DFT results

[PBE] LaCo2Ge2 in I4/mmm: formation energy = -0.6 eV per atom
[r2SCAN] ThOs2SiC in Cmcm: formation energy = -0.6 eV per atom
[r2SCAN+rVV10] BaYb4Si5 in Cmcm: formation energy = -0.7 eV per atom
[PBE0] lithium tungsten oxide in I-42d: formation energy = -2.3 eV per atom; vs observed: Li2WO4 (trigonal, R-3): formation enthalpy -1604 kJ/mol